First-principles data

SG4 run on Zr₂IrP(010) surface (P2₁/m), 7.6 Å thick layer finished: work function Φ = 3.7 eV
DFT-PBEsol run on NbPdSi(110) surface (Pnma), 9.7 Å thick layer finished: work function Φ = 4.3 eV
r²SCAN+SOC run on HfCuGe2 (P4/nmm), (100) surface, 5.6 Å film finished: work function Φ = 4.4 eV
hybrid DFT (HSE06) run on GaSnBi, (110) slab, ~12 Å thick, outermost Ga replaced by Zn finished: work function Φ = 4.1 eV
DFT (r2SCAN) run on UPS (P4/nmm), (100) surface, 3.7 Å film finished: work function Φ = 4.5 eV
DFT-PBEsol run on RhCu4Zn5 (P4/mmm), (110) surface, 8.3 Å film finished: work function Φ = 4.8 eV
hybrid DFT (HSE06) run on Hf₃Pt₂PdZnIn₂, (010) slab, thickness ≈ 13 Å, indexed as {10-10} in the underlying hexagonal cell finished: work function Φ = 4.3 eV
r²SCAN+SOC run on Sr2Pt2Al3 (C2/m), (100) surface, 4.9 Å film (remark: doubtful) finished: work function Φ = 2.3 eV